Simulation summary

At the r2SCAN level, the Σ5 (210)[001] symmetric tilt GB in CsCl-type RuAl with W on Al sites (solute coverage 2.51 atoms/nm²) (remark: the solute's site lies off the boundary plane) shows a minimum W–Ru separation of 2.59 Å, a minimum W–Al separation of 2.90 Å, a min. W-W interatomic distance, d_min of 2.98 Å and a segregation-induced normal expansion of the grain boundary, relative to the undecorated boundary of 0.04 Å.